Ge(100)-(2×1), with one SH and one H on each dimer, and every SH on the same side of the row, surface S atom (bonded to Ge, and to Hf of the adsorbate; accepting an H bond from S; 0.1 Å below the adsorbate-free surface's top heavy atom) beside the adsorbed product of the step S-H* + HfCl4 → S-HfCl3* + HCl, coverage 0.78 per nm²; r2SCAN+rVV10 (remark: the product may have lower forms); d(S–Ge) 2.24 Å; d(S–Hf_ads) 2.42 Å; acceptor···H separation in the H bond accepted from S–H 2.60 Å